Calculations on the reaction O-Zr(MeCp)2(OMe)* + H2O → O-Zr(MeCp)2(OH)* + MeOH (co-reactant's ligand exchange; following O-H* + Zr(MeCp)2Me(OMe) → O-Zr(MeCp)2(OMe)* + CH4; the grafted Zr is bonded to one O of the surface) on SiO2(101) (α-cristobalite, 4.9 single silanols/nm²) (1.63 nm² cell) with transition-state theory on HSE06-D3(BJ)//r2SCAN+rVV10 with a ωB97M-V cluster correction (remark: r2SCAN+rVV10 missed its lab check on barriers; a higher saddle may lie on the way) yield a log_10 r for barrier crossing from the gas phase (r in s⁻¹ per unoccupied site, p = 1 Torr, T = 100 °C) of -3.2, a log_10 r for barrier crossing from the gas phase (r in s⁻¹ per unoccupied site, p = 1 Torr, T = 200 °C) of -2.2, a log_10 r for barrier crossing from the gas phase (r in s⁻¹ per unoccupied site, p = 1 Torr, T = 300 °C) of -1.5, a log_10 r for barrier crossing from the gas phase (r in s⁻¹ per unoccupied site, p = 1 Torr, T = 400 °C) of -1.0, a base-10 logarithm of the forward reaction rate constant (s⁻¹) from the adsorbed complex at 100 °C of 2.0 and a base-10 logarithm of the forward reaction rate constant (s⁻¹) from the adsorbed complex at 200 °C of 4.1.